Computed values

Mo3Ta3C5N (P2) | OFR2 (remark: doubtful: it includes the strain energy of another functional's geometry) | ΔHf -0.43 eV/atom
Zn2ZrSc (P4/mmm), (110)-oriented surface, 4.6 Å thin film | BLYP | vacuum work function 2.71 eV
MnSe (P6_3/mmc), (11-20)-oriented surface, 5.6 Å thin film | PBEsol+DMFT (remark: not the ground state) | maximum long-time d-shell magnetic moment in the paramagnetic phase 4.234 Bohr magnetons | largest instantaneous d-shell magnetic moment 4.302 Bohr magnetons
ordered Cd0.5Zn0.5Te (Cm) | DFT-r2SCAN | a-axis length 7.741 Å | cell parameter along the b axis 4.469 Å | lattice constant c 29.56 Å
Al6NiCo (R3m) | DFT-PBEsol | magnetic moment 0.18 μ_B/atom
Sr3Fe2O4Cl2 (I4/mmm), neutral H interstitial, 33-atom cell | DFT-r2SCAN | greatest distance moved by any host atom 0.398 Å
Al2GaP2Sb (I-4m2), (100)-oriented surface, 10.0 Å thin film | DFT-PBEsol | CBM depth below vacuum 4.58 eV
InSiS3 (C2/m) | mTASK | calculated direct gap Eg,dir 2.861 eV
Rh2NiZn3 (P-3m1), (10-10) surface, 10.8 Å film | DFT-PBEsol | specific surface energy 2.20 J m-2
CsV2S2O (P4/mmm) | PBEsol+DMFT | maximum long-time d-shell magnetic moment in the paramagnetic phase 2.150 Bohr magnetons | largest instantaneous d-shell magnetic moment 2.500 Bohr magnetons
Rb2TlBr3 (Immm), (001) surface, 21.5 Å film | TASK (remark: doubtful) | calculated band gap 5.26 eV
GaAlP2 (C2/m) | DFT-HSE06 | volume per atom 20.8 A^3/atom